DFT results

Compound; Space group; Case; Functional; Remark; E_form [eV]
monoclinic CdZn3O4; Cm; neutral vacant O site (Va_O) (site 5 of 8), 32-atom cell, from the pure elements; PBE; -; 3.7
tetragonal Zn2SSe; P-4m2; neutral Se antisite on the S site (Se_S), under -0.8% of biaxial strain in the (001) plane, 32-atom cell, from the pure elements; PBEsol; -; 0.3
In2Al4NAs5; P3m1; neutral In-on-Al antisite (site 2 of 4), 36-atom cell, from the pure elements; PBE; doubtful: it includes the strain energy of another functional's geometry; 0.9
monoclinic SnSi2; Cm; neutral vacant Si site (Va_Si) (next to 2 Si and 2 Sn), 30-atom cell, Sn-rich; r2SCAN; doubtful: it includes the strain energy of another functional's geometry; 3.1
rock-salt cesium chloride; -; neutral vacant Cl site (Va_Cl), 32-atom cell, Cs-rich; PET-OMat-S (machine-learned potential); -; -0.1
Pb2Sn2S3Se; P1; neutral Pb vacancy (next to 5 S and 1 Se), 32-atom cell, from the pure elements; LAK; doubtful: it includes the strain energy of another functional's geometry; 0.7
trigonal InGaN2; P3m1; neutral vacant N site (Va_N) (site 1 of 6), 36-atom cell, from the pure elements; PET-OMat-S (machine-learned potential); -; 0.7
cubic YHg; Pm-3m; neutral vacant Hg site (Va_Hg), 32-atom cell, Y-rich; PBEsol; -; 0.6
tetragonal NiCu2Zn; P4/mmm; neutral Zn antisite on the Ni site (Zn_Ni), 32-atom cell, from the pure elements; PBE; -; 0.4
GaF3; R-3c; neutral F vacancy, 32-atom cell, F-rich; SevenNet-0 (machine-learned potential); -; 4.1
MgZnO2; R-3m; neutral O vacancy, 52-atom cell, from the pure elements; PBEsol; -; 5.1
orthorhombic AlBN2; Pmc2_1; neutral vacant N site (Va_N) (next to 2 Al and 2 B), 64-atom cell, from the pure elements; MACE-MPA-0 (machine-learned potential); -; 4.5
orthorhombic Nb2VN3; Pmn2_1; neutral vacant N site (Va_N) (next to 4 Nb and 2 V), 24-atom cell, from the pure elements; PBE; -; 4.0
wurtzite aluminum phosphide; -; neutral P antisite on the Al site (P_Al), 36-atom cell, P-rich; LDA; -; 1.6
trigonal MoReS3Te; P3m1; neutral interstitial Te (Te_i), 24-atom cell, from the pure elements; SevenNet-0 (machine-learned potential); doubtful: it includes the strain energy of another functional's geometry; 3.0
GaAlN2; P3m1; neutral Al-on-Ga antisite, under +0.5% of biaxial strain in the (0001) plane, 36-atom cell, from the pure elements; PBE+D3(BJ); doubtful: it includes the strain energy of another functional's geometry; -1.9
rhombohedral Zr3NbC4; R-3m; neutral vacant C site (Va_C) (next to 3 Nb and 3 Zr), 32-atom cell, from the pure elements; PET-OMat-S (machine-learned potential); -; 0.9
tetragonal Zr2GeSiO8; I-4; neutral vacant O site (Va_O) (next to 1 Si), 24-atom cell, from the pure elements; optB88-vdW; doubtful: it includes the strain energy of another functional's geometry; 6.0
monoclinic Pb4SnTe5; C2/m; neutral Sn antisite on the Pb site (Sn_Pb) (site 1 of 2), 30-atom cell, from the pure elements; PET-OMat-S (machine-learned potential); -; 0.2
GeSi2N4; Imma; neutral N vacancy (next to 1 Ge and 3 Si), 28-atom cell, from the pure elements; PBE; doubtful: it includes the strain energy of another functional's geometry; 4.1
monoclinic BiSb3S2Te4; Cm; neutral vacant S site (Va_S) (next to 3 Sb), 30-atom cell, from the pure elements; PET-OMat-S+D3(BJ) (machine-learned potential); -; 1.5
tetragonal Ca3Cu2O4Cl2; I4/mmm; neutral F interstitial (F_i), 44-atom cell, from the pure elements; SevenNet-0 (machine-learned potential); -; -1.6
MnTe; P-3m1; neutral Te interstitial, 36-atom cell, Mn-rich; PBE; doubtful: it includes the strain energy of another functional's geometry; 4.2
hexagonal SnMo3S8; P-6m2; neutral Sn antisite on the S site (Sn_S) (site 3 of 4), 36-atom cell, from the pure elements; optB88-vdW; doubtful: it includes the strain energy of another functional's geometry; 3.2
triclinic Sn2Ge3Si3; P1; neutral vacant Si site (Va_Si) (site 1 of 3), 32-atom cell, from the pure elements; r2SCAN; doubtful: it includes the strain energy of another functional's geometry; 2.2
trigonal PtSTe; P-3m1; neutral S antisite on the Te site (S_Te), 24-atom cell, from the pure elements; LDA; doubtful: it includes the strain energy of another functional's geometry; -0.1
rock-salt SnP; Fm-3m; neutral O interstitial, 32-atom cell, from the pure elements; SevenNet-0 (machine-learned potential); -; -1.1
Zr3Ta3Al2C4; P-3m1; neutral Ta vacancy (6-fold site), 36-atom cell, from the pure elements; r2SCAN; -; 7.1
monoclinic ScInN2; P2/m; neutral Sc antisite on the In site (Sc_In) (site 2 of 2), 24-atom cell, from the pure elements; SevenNet-l3i5 (machine-learned potential); -; -4.4
TaWN2; Imm2; neutral Ta vacancy, 32-atom cell, from the pure elements; PBEsol; -; 0.2
Ge3Si3N8; R-3m; neutral Si-on-Ge antisite, 28-atom cell, from the pure elements; LAK; doubtful: it includes the strain energy of another functional's geometry; -2.4
orthorhombic calcium diantimonide; Cmcm; neutral O interstitial (O_i), 30-atom cell, Ca-rich; r²SCAN+D4; doubtful: it includes the strain energy of another functional's geometry; -2.8